Si₄C₃Ge [Pm, No. 6], biaxially strained by +2% in the (001) plane
functional: DFT (PBEsol)
volume: 13 Å³/atom

ZrSiO4 [Cmmm]
functional: DFT-LDA
computed band gap: 1.2 eV
observed: ZrSiO4 (amorphous): band gap = 6.0 eV

Cu₅Ag₂Co [P3m1, No. 156], under uniaxial strain of -1.5% in the [1-100] direction
functional: DFT (PBE)
magnetic moment: 0.2 μB/atom

Sc₂Si₂O₇ [C2/m, No. 12], with the lattice vectors of Lu₂Si₂O₇
functional: DFT (PBE)
remark: doubtful
hole mass (harmonic mean over directions): 2.132 m_e

Pd8In2Se [P4/mmm], +4.5% shear strain between [100] and [001]
functional: optB88-vdW
density of states within about 0.4 eV of the Fermi level: 0.349 states/eV per atom

SnZnS2 [P-6m2], at 1.5 GPa
functional: GLLB-SC
electron effective mass: 0.57 m_e

PtMnSr [Pmc2₁, No. 26]
functional: DFT (PBE)
largest spin moment on one atom: 3.970 μB

AlGaInN₃ [Cm, No. 8], under uniaxial strain of +3% in the [100] direction
functional: SevenNet-0 (machine-learned potential)
volume: 13 Å³/atom

zinc-blende SiGe [F-43m]
functional: revPBE
remark: doubtful: it includes the strain energy of another functional's geometry
formation energy: 0.0 eV/atom

Sn₃La₂Na₂O₁₀ [I4/mmm, No. 139]
functional: PBE+U
computed band gap: 1.9 eV

TiOCl [Pmmn]
functional: r2SCAN meta-GGA
density of states within about 0.2 eV of the Fermi level: 0.518 states/eV per atom

SbNb₂AsO₁₀ [Pm, No. 6], with the lattice vectors of SbNb₂VO₁₀
functional: r2SCAN meta-GGA
mean distance to the nearest neighbour: 1.874 Å
mean distance from the As site to its 6 nearest neighbours: 1.897 Å